First-principles data

- magnesium titanate (P-1), (100) surface, film thickness 10.0 Å: DFT (r2SCAN) surface energy 0.89 J/m²
- Al5AsSb4 (Imm2), (100) surface, film thickness 6.4 Å: DFT-PBEsol surface energy 0.68 J/m²